Calculated properties

- Sc₆SnPbS [#156]: AM05 density of states within about 0.4 eV of the Fermi level 1.134 states/eV per atom
- La₂AuAl₇ [#99]: HSEsol density of states within about 0.4 eV of the Fermi level 0.301 states/eV per atom
- ScZrGa4 [F-43m], W substituting for Zr, 1 in 4: MS1 density of states within about 0.4 eV of the Fermi level 0.354 states/eV per atom
- A15 Cr₃Ge, Pb incorporated on the Ge sublattice, 1 in 8: r2SCAN+rVV10 density of states within about 0.4 eV of the Fermi level 0.745 states/eV per atom
- AgSn₅ [#69], neutral missing Ag atom, 24-atom cell: HSE06 density of states within about 0.4 eV of the Fermi level 0.398 states/eV per atom
- Ir₂ZnAl [#123], Ag incorporated on the Ir sublattice, 1 in 16: PBEsol density of states within about 0.4 eV of the Fermi level 0.261 states/eV per atom
- BaSrZn2 [P4/mmm]: BEEF-vdW density of states within about 0.4 eV of the Fermi level 0.782 states/eV per atom
- TaNi₃ [#194], Mo incorporated on the Ta sublattice, 1 in 6: HSEsol density of states within about 0.4 eV of the Fermi level 0.299 states/eV per atom
- 2H-TaSe2 [P63/mmc], Mg substituting for Ta, 1 in 8: SG4 (remark: doubtful: the cells may differ in a second way, such as a distortion that only some of them made, so their differences needn't come from the stated change) density of states within about 0.4 eV of the Fermi level 0.581 states/eV per atom
- Ta₃Nb₈ [#12]: PBEsol density of states within about 0.4 eV of the Fermi level 1.375 states/eV per atom, shear modulus (Hill average) 41.99 GPa, Young's modulus (Hill average) 117.3 GPa, Poisson's ratio (Hill average) 0.397, longitudinal speed of sound in a polycrystal 4.705 km/s, transverse speed of sound in a polycrystal 1.948 km/s
- D022 vanadium trialuminide, Ti incorporated on the Al sublattice (site 2 of 2), 1 in 27: r2SCAN+SOC density of states within about 0.4 eV of the Fermi level 0.289 states/eV per atom
- Ba₂Ir₃O₈ [#12]: vdW-DF (remark: doubtful: the average over energy may be far from the value at the Fermi level itself, and can even change the other way) density of states within about 0.4 eV of the Fermi level 0.468 states/eV per atom
- PdBiTe [#198], neutral missing Te atom, 24-atom cell: SCAN+rVV10 density of states within about 0.4 eV of the Fermi level 0.444 states/eV per atom
- MoAl₅ [#15], Sb incorporated on the Mo sublattice, 1 in 6: HSE06 density of states within about 0.4 eV of the Fermi level 0.303 states/eV per atom
- TaW₄Mo₃ [#47]: HSE12s density of states within about 0.4 eV of the Fermi level 0.342 states/eV per atom
- indium(I) sulfide [#166], Cd incorporated on the In sublattice (3-fold site), 1 in 16: r²SCAN density of states within about 0.4 eV of the Fermi level 0.270 states/eV per atom
- Pd₅Au₂Te [#12]: SOGGA density of states within about 0.4 eV of the Fermi level 0.653 states/eV per atom
- WRh₈ [#139]: r2SCAN+rVV10 density of states within about 0.4 eV of the Fermi level 0.956 states/eV per atom
- LaZnGa3 [I4mm], neutral Zn interstitial, 25-atom cell: r²SCAN density of states within about 0.4 eV of the Fermi level 0.290 states/eV per atom
- Zr₂TaSeS₄Te [#8]: r2SCAN+D3(BJ) density of states within about 0.4 eV of the Fermi level 0.376 states/eV per atom, shear modulus (Hill average) 23.17 GPa, Young's modulus (Hill average) 56.62 GPa, energy of mixing from Zr2TaSe5Te and Zr2TaS5Te in the Cm structure -3.936 meV/atom, Poisson's ratio (Hill average) 0.222
- YAu₄Zn₃ [#166]: PBEsol density of states within about 0.4 eV of the Fermi level 0.361 states/eV per atom
- Ca₂Zn₇Al [#115]: r2SCAN+SOC density of states within about 0.4 eV of the Fermi level 0.422 states/eV per atom
- Pd₆SnTe₂ [#8]: r²SCAN density of states within about 0.4 eV of the Fermi level 0.432 states/eV per atom
- TiWN [#109]: HSEsol density of states within about 0.4 eV of the Fermi level 0.390 states/eV per atom
- MoIr₆Rh [#187], neutral Rh antisite on the Ir site (site 2 of 2), 24-atom cell: r²SCAN density of states within about 0.4 eV of the Fermi level 0.973 states/eV per atom
- RuO2 [P42/mnm], Cd substituting for Ru, 6.25% Cd: PBEsol density of states within about 0.4 eV of the Fermi level 0.658 states/eV per atom
- In₃Te₄ [#166], Pb incorporated on the In sublattice (site 1 of 2), 1 in 12: N12-SX density of states within about 0.4 eV of the Fermi level 0.169 states/eV per atom
- C14 NbCo₂ [#194]: PBEsol density of states within about 0.4 eV of the Fermi level 1.467 states/eV per atom, spin polarisation near the Fermi level -5.49 %, largest spin moment on one atom 0.490 μB
- zeta′-Au₅Sn, Rh incorporated on the Sn sublattice, 25% Rh: r2SCAN+SOC density of states within about 0.4 eV of the Fermi level 0.376 states/eV per atom
- Ti₅In₂ [#12], Ga incorporated on the In sublattice, 1 in 8: GAM density of states within about 0.4 eV of the Fermi level 1.162 states/eV per atom
- Ti₂V₂C₃N [#166]: mBEEF density of states within about 0.4 eV of the Fermi level 0.437 states/eV per atom
- Cu₂ZnAlTe₄ [#121]: r2SCAN+rVV10+SOC density of states within about 0.4 eV of the Fermi level 0.426 states/eV per atom